Co growth on Co(0001) by thermal ALD, half-cycle A: CoCl₂, half-cycle B: Al(CH₃)₃, doses: 10 Pa for 2 s then 100 Pa for 10 s, with 5 s purges by a mean-field microkinetic model on rev-vdW-DF2 (worse than guessing on published processes) (remark: this model missed its lab check; growth may be false or begin too cold, as the functionals may put it too far downhill; saturation is unsure, as dense layers rebuild the surface; no growth of Co; growth may be false, as a reactant would probably just condense) → net per-cycle Co growth at 100 °C 0.00 atoms/nm²
thermal ALD, film: CoSi₂, starting surface: CoSi₂(110), mixed Co/Si termination, pulse sequence: Co(CH₂CHCH₂)(CO)₃, Si₂H₆, doses: 10 Pa for 2 s then 100 Pa for 10 s, with 5 s purges by a mean-field microkinetic model on rev-vdW-DF2 (worse than guessing on published processes) (remark: this model missed its lab check; the model has no sink for the precursor's carbon, so any that stays limits growth; no growth of CoSi2, with solid C favoured; that may be false, as this functional puts deposition too far uphill) → net per-cycle Co growth at 200 °C 0.00 atoms/nm², net per-cycle Si growth at 200 °C 0.00 atoms/nm², net per-cycle Co growth at 300 °C 0.00 atoms/nm², net per-cycle Si growth at 300 °C 0.00 atoms/nm², net per-cycle Co growth at 400 °C 0.0085 atoms/nm², net per-cycle Si growth at 400 °C 0.017 atoms/nm²